| Formula | Case | Functional | Remark | Distance from the Ar atom to its nearest neighbour, O (charge +2) [Å] |
|---|---|---|---|---|
| β-gallium(III) oxide | Ar in an interstitial position (Ar(i)) | HSE06 | the guest may have taken a host atom's site | 2.58 |